Calculated properties

| formula | space group | system | theory | remark | result |
|---|---|---|---|---|---|
| Ga3Al5Ge4O20 | P1 | - | LDA | doubtful: it includes the strain energy of another functional's geometry | formation energy per atom -2.52 eV per atom |
| CuAuBa | P-6m2 | Ag replacing Au, 1 out of 8 | LDA | doubtful: it includes the strain energy of another functional's geometry | substitution energy E_sub 0.85 eV |
| NaGaO2 (sodium metagallate) | I-42d | (110) face, 3.7 Å thick layer | r²SCAN | - | E_vac − E_VBM 5.73 eV |
| La2PdCuGe2 | P-6m2 | - | HSE12 | - | density of states within about 0.4 eV of the Fermi energy 0.307 states/eV per atom |
| CaRbCO3F(11-20) surface | P-6m2 | 5.1 Å thick layer | r²SCAN+D3(BJ)-ATM | - | E_vac − E_VBM 5.79 eV |
| Rh3TaTi2 | P4/mmm | neutral Ti on the Rh site (next to 4 Rh and 8 Ti), 24-site supercell | r²SCAN | - | mean outward NN displacement Δr around the defect 0.013 Å; maximum host-atom displacement 0.095 Å |
| In5Ge | - | (010) thin film, about 8 Å thick, with aluminum in place of the outermost indium | GGA-PBEsol | - | density of states within about 0.2 eV of the Fermi energy 0.496 states/eV per atom |
| UOSe (uranium oxide selenide) | P4/nmm | (100) face, 3.8 Å thick layer | r²SCAN | - | magnetization M 0.67 μB per atom |
| Al4Co2Sc3 | P-6 | neutral Co on the Al site (11-fold site), 27-site supercell | SOGGA | - | density of states within about 0.4 eV of the Fermi energy 0.751 states/eV per atom; spin polarization near the Fermi level -5.15 %; total spin moment per cell 1.259 μB; highest spin moment of any atom 0.548 μB |
| Hg5Se3Te2(100) surface | Imm2 | 8.9 Å thick layer | HSE | doubtful: the cells may differ in a second way, such as a distortion that only some of them made, so their differences needn't come from the stated change | theoretical lowest direct band-gap energy E_dir 1.316 eV |
| CrPd6Ru2 | Immm | - | MS-B86bl | doubtful | density of states within about 0.4 eV of the Fermi energy 1.065 states/eV per atom; spin polarization near the Fermi level 11.59 %; highest spin moment of any atom 2.888 μB |
| Fr2PdBr6 | Fm-3m | neutral Fr vacancy, 36-atom cell | r²SCAN | doubtful | total spin moment per cell 1 μB |
| pyrite-type Ir3Te8 | R-3 | Se replacing Te (4-fold site), 1 out of 32 | GGA-PBEsol | - | density of states within about 0.4 eV of the Fermi energy 0.326 states/eV per atom |
| In2ZnSe3S | Cm | - | PET-OMat-S (machine-learned potential) | - | K0 36 GPa |
| Cu2AgY5 | I4/mcm | neutral Cu on the Y site (12-fold site), relative to the pure elements, supercell of 32 atoms | HSE | doubtful: it includes the strain energy of another functional's geometry | defect formation energy 0.63 eV |
| LiInSe2 | R-3m | (10-10) surface, 11.2 Å film | HSE | - | work function 5.46 eV |
| SnHfMg4O8 | F-43m | - | r²SCAN | - | unit cell dimension a 8.589 Å |
| IrRb2O2F4(110) surface | C2/m | 20.7 Å thick layer | GGA-PBEsol | - | theoretical band-gap energy 0.00 eV |
| CoIr2(100) surface | C2/m | 4.7 Å thick layer | PBEsol+SOC | - | density of states within about 0.2 eV of the Fermi energy 1.465 states/eV per atom; highest spin moment of any atom 1.300 μB; largest orbital moment magnitude on any atom 0.053 μB |
| Cr2ZnGeO6 | R3 | - | r²SCAN | - | highest spin moment of any atom 2.615 μB |
| FeF2 (iron difluoride) | Pbcn | (010) face, 11.5 Å thick layer | HSE | not the ground state; doubtful: it includes the strain energy of another functional's geometry | surface energy 0.71 J/m2 |
| TcRb3O4 | I-42m | - | r²SCAN | - | formation energy per atom -1.73 eV per atom |
| Y3Cu4SiGe3 | Imm2 | - | r²SCAN | - | formation energy per atom -0.70 eV per atom |
| RuV7 | I4/mmm | - | GGA-PBEsol | - | formation energy per atom -0.18 eV per atom |